Computed values

When the Pd₄CuGa (310) surface (C2/m) is calculated with RPA, on RPBE's structures, the adsorption energy of H in the RPA is -0.46 eV, the adsorption energy of CO in the RPA is -1.23 eV and the adsorption energy of H less that of CO in the RPA is 0.77 eV.
When the Zr₃SiC (001) surface (Cmcm) (sites: 1) is calculated with RPA, on RPBE's structures, the adsorption energy of H in the RPA is -1.32 eV.
We ran RPA, on RPBE's structures on the ZrPd₈ (110) surface (I4/mmm) and found that its adsorption energy of H in the RPA is -0.41 eV, its adsorption energy of CO in the RPA is -1.23 eV and its adsorption energy of H less that of CO in the RPA is 0.83 eV.
When the ScPt₂Cu (111) surface (P4/mmm) is calculated with RPA, on RPBE's structures, the adsorption energy of H in the RPA is -0.59 eV.